Simulation summary

r2SCAN gives V2Co9Zn (space group P4/mmm) a Bader partial charge averaged over V sites of 1.08 e, a Bader partial charge averaged over Co sites of -0.25 e and a Bader partial charge averaged over Zn sites of 0.11 e. r2SCAN predicts that Y4Ge5Si2 (space group P2/m, #10) has a DOS at EF of 0.28 per eV per atom. r2SCAN gives Ho3NSe3 (space group C2/c) a C44 of 32.4 GPa, a C55 of 27.8 GPa, a C66 of 40.4 GPa, a C15 of -3.2 GPa, a C25 of 4.3 GPa and a C35 of 4.0 GPa. r2SCAN gives LaPdAl5 (space group P4/mmm, #123) an ε2 at 3 eV excluding the intraband (Drude) term of 16 and an ε2 at 5 eV excluding the intraband (Drude) term of 7.2. r²SCAN+rVV10 gives ordered Sr0.75Ca0.25Se (space group P4/mmm, #123) an energy above hull (E_hull) of 16 meV/atom, an atomization energy per atom of 4.72 eV atom⁻¹ and a ρ of 4.38 g/cc. r2SCAN gives Tl2Zn3TcF12 (space group R-3m, #166) a TCW of -0.63 K. r²SCAN+rVV10 predicts that NaSnP (space group P3m1, #156) has an energy above hull (E_hull) of 8 meV/atom, an atomization energy per atom of 3.10 eV atom⁻¹, a ρ of 3.77 g/cc and a formation energy E_f calculated with spin–orbit coupling (SOC) of -0.384 eV atom⁻¹. r²SCAN+U gives BiCuF5 (space group C2/c, #15) an energy above hull (E_hull) of 55 meV/atom, a ρ of 5.65 g/cc and a formation energy E_f calculated with spin–orbit coupling (SOC) of -2.165 eV atom⁻¹. r2SCAN gives LaNiAl2 (space group Cmcm) a product of resistivity and electron mean free path along the least favourable axis of 22.3 ×10⁻¹⁶ Ω m². r2SCAN gives CaSc5Pd6 (space group Cmmm, #65) a first-neighbor distance r(Sc–Pd) of 2.77 Å and a first-neighbor distance r(Ca–Pd) of 2.96 Å. r²SCAN+U predicts that SrCaNi(PO4)2 (space group P-1, #2) has a C24 of -6.9 GPa, a C25 of 3.9 GPa, a C26 of 6.5 GPa, a C34 of 10.0 GPa, a C35 of 4.5 GPa and a C36 of 1.5 GPa. r²SCAN+SOC gives Ca(AsF6)2 (space group I-42d, #122) a r²SCAN energy gap with spin-orbit interaction of 6.63 eV. r2SCAN gives Mo3Mn8Ir (space group P3m1, #156) a largest local spin moment inside an integration sphere of 2.89 μ_B. r2SCAN gives Ca5PdZn4 (space group P4/mmm, #123) (remark: metallic, and in good metals electrons carry most of the heat) a Pugh's ductility index (B/G) of 1.77, a P-wave velocity VP of 4.25 km/s, a shear sound velocity of 2.41 km/s, an average elastic wave velocity vm of 2.68 km/s, a Debye temperature of 278 K and a κL,min of 0.61 W/(m K). r2SCAN gives Mg4Zn3Ga4 (space group P2/m, #10) a CIELAB lightness L* of 91, a CIELAB a* of -2, a yellowness (b*) of 4 and a CIELAB chroma of 4. r2SCAN gives FeRh8 (space group I4/mmm) a bulk modulus of 263 GPa. r2SCAN predicts that CaPbAc2O6 (space group P2_1/c, #14) has an electron mass parallel to the b-axis of 0.52 m_0, an effective electron mass at 14° to the a* axis of 0.63 m_0 and an effective mass mn* for electrons 14° away from the c axis of 0.66 m_0. r²SCAN+rVV10 shifted to the HSE06 gap predicts that Tl2PbUSe4 (space group P2/m, #10) has a long-wavelength refractive index of 2.91, an ε_inf of 8.45, an index of refraction at 589 nm of 3.27, a Δn(λ → ∞) of 0.046, a birefringence at a wavelength of 589 nm of 0.134 and an E_onset (direct absorption, α = 1/μm) of 1.98 eV. r2SCAN gives La7Rh4Ir (space group Cm, #8) a bare plasma frequency ωpl of 2.71 eV, a vF,rms of 3.67 ×10⁵ m/s, a resistivity–mean free path product (ρλ) of 26.3 ×10⁻¹⁶ Ω m², a ħω_p,min of 2.49 eV, a maximum plasma frequency of 2.98 eV and a ρλ product along the best axis of 21.8 ×10⁻¹⁶ Ω m². r²SCAN+rVV10 predicts that Na2ZnPo2 (space group Ibam, #72) has a hole effective mass along [010] of 0.77 m_0, a hole effective mass along the a axis of 0.90 m_0 and a c-axis hole effective mass of 0.91 m_0. r2SCAN gives Zr5Ir6Zn (space group Immm, #71) a λ_dip (reflectance) of 460 nm and a reflectance R(λ_dip) of 47 %. r²SCAN+rVV10 gives Y4P2Se (space group R-3m, #166) a cell volume per atom of 25 Å³/atom. r2SCAN predicts that ScHfIn (space group I4mm, #107) has a bare plasma frequency ωpl of 3.96 eV, a vF,rms of 4.63 ×10⁵ m/s, a resistivity–mean free path product (ρλ) of 16.0 ×10⁻¹⁶ Ω m², a ħω_p,min of 2.18 eV, a maximum plasma frequency of 4.60 eV and a ρλ product along the best axis of 12.4 ×10⁻¹⁶ Ω m². r²SCAN+U+rVV10 gives CoFe2Br8 (space group C2/m, #12) a Bader partial charge averaged over Co sites of 1.14 e, a Bader partial charge averaged over Fe sites of 1.41 e and a Bader partial charge averaged over Br sites of -0.49 e.